{"formula": "Fm3̄m NbN(100) on a Fm3̄m TiC(100) substrate", "xc": "r²SCAN+rVV10", "ideal work of separation (W_sep) [J/m^2]": 4.05, "shortest film–substrate distance [Å]": 2.18, "work function difference (NbN minus TiC) [eV]": -1.27}